Within rMS-RPBEl, AuCuHgSnTe4 in I-4 (remark: doubtful: it includes the strain energy of another functional's geometry) is found to have an enthalpy of formation of -0.15 eV/atom.
Within PET-OMat-S (machine-learned potential), ZnNiRhHf in I-4m2 is found to have an enthalpy of formation of -0.60 eV/atom.
Sn2Cu5Ni in Pmm2 was studied in PBEsol, where its enthalpy of formation equals -0.06 eV/atom.
ZnCaOTe in P6_3mc was studied in HSE06 (remark: doubtful: it includes the strain energy of another functional's geometry), where its enthalpy of formation equals -1.70 eV/atom.
NpCuAsO in P4/nmm was studied in r²SCAN, where its enthalpy of formation equals -1.81 eV/atom.
Ga3Se2S in P3m1 was studied in SG4 (remark: doubtful: it includes the strain energy of another functional's geometry), where its enthalpy of formation equals -0.55 eV/atom.
Cd2OSe in I-42d was studied in SevenNet-l3i5+D3(BJ) (machine-learned potential), where its enthalpy of formation equals -0.75 eV/atom.
Bi2Ba in Fd-3m was studied in PBEsol, where its enthalpy of formation equals -0.62 eV/atom.
Within r²SCAN, InCuSbS4 in Imma is found to have an enthalpy of formation of -0.47 eV/atom.
Be2Ag4SiGeS8 in Amm2 was studied in PET-MAD-S 1.6 (machine-learned potential), where its enthalpy of formation equals -0.58 eV/atom.
MoReSnS6 in P3m1 was studied in PET-OMat-S (machine-learned potential) (remark: doubtful: it includes the strain energy of another functional's geometry), where its enthalpy of formation equals -0.29 eV/atom.
Within r²SCAN, ordered Zn0.5Cd0.5S0.5Se0.25Te0.25 in Ama2 is found to have an enthalpy of formation of -0.73 eV/atom.
Ti2HfS4Se2 in P-3m1 was studied in r²SCAN+D3(BJ), where its enthalpy of formation equals -1.59 eV/atom.
SbAlPAs in R3m was studied in r²SCAN (remark: doubtful: it includes the strain energy of another functional's geometry), where its enthalpy of formation equals 0.10 eV/atom.
Within MS-PBEl, Hf2VSSe5 in Cm (remark: doubtful: it includes the strain energy of another functional's geometry) is found to have an enthalpy of formation of -1.11 eV/atom.
Be2KBO3H2 in R32 was studied in SCAN (remark: doubtful: it includes the strain energy of another functional's geometry), where its enthalpy of formation equals -1.93 eV/atom.
In2CuCo2 in I4/mmm was studied in PET-OMat-S (machine-learned potential), where its enthalpy of formation equals 0.15 eV/atom.
TiCr2NiO6 in R3 was studied in PBEsol, where its enthalpy of formation equals -2.06 eV/atom.
Within PBEsol, Ga2Co3Ni3 in Pmmm is found to have an enthalpy of formation of -0.18 eV/atom.
Within PBEsol, ordered ZrIrIn0.5Al0.5 in P-6m2 is found to have an enthalpy of formation of -0.64 eV/atom.
Within PBEsol, GaMo in R-3m is found to have an enthalpy of formation of 0.05 eV/atom.
CdGaZr4C2 in P-6m2 was studied in PBEsol, where its enthalpy of formation equals -0.70 eV/atom.
Within MS-PBEl, Sn2TaS6 in C2/m (remark: doubtful: it includes the strain energy of another functional's geometry) is found to have an enthalpy of formation of -0.49 eV/atom.
Within HSE06+D3(BJ), TaWS4 in P-6m2 (remark: doubtful: it includes the strain energy of another functional's geometry) is found to have an enthalpy of formation of -1.09 eV/atom.
Within PBEsol, PbSr4O5 in C2/m is found to have an enthalpy of formation of -2.49 eV/atom.
Ag2O in R-3m was studied in vdW-DF-cx (remark: doubtful: it includes the strain energy of another functional's geometry), where its enthalpy of formation equals -0.07 eV/atom. Measurements on Ag2O (Pn-3m) find a formation enthalpy of -30.6 kJ/mol (298 K).
NaBa3Ta2O9 in P-3m1 was studied in BEEF-vdW (remark: doubtful: it includes the strain energy of another functional's geometry), where its enthalpy of formation equals -2.84 eV/atom.
MoHf3C4 in I4/mmm was studied in r²SCAN+SOC, where its enthalpy of formation equals -0.83 eV/atom.
Sn2In4FeSc2 in I4/mmm was studied in r²SCAN, where its enthalpy of formation equals -0.21 eV/atom.
BiAuO2 in P6_3/mmc was studied in r²SCAN (remark: doubtful), where its enthalpy of formation equals -0.76 eV/atom.
Mo2Ti3Hf2N7 in R3m was studied in PET-OMat-S (machine-learned potential), where its enthalpy of formation equals -1.32 eV/atom.
Within PET-OMat-S (machine-learned potential), Tl2PdS2 in Cmc21 is found to have an enthalpy of formation of -0.36 eV/atom.